Computed values

Formula; Case; Theory; Remark; Segregation energy from its most stable site in bulk Ru (negative if bound) [eV]
interstitial N at the (10 -6 -4 1)/(8 -6 -2 -9) asymmetric grain boundary (70°) of hcp Ru; site no. 42 of 130 in order of increasing energy from a machine-learning potential, 0.99 solutes per nm²; RPBE; not checked against measurements; -1.07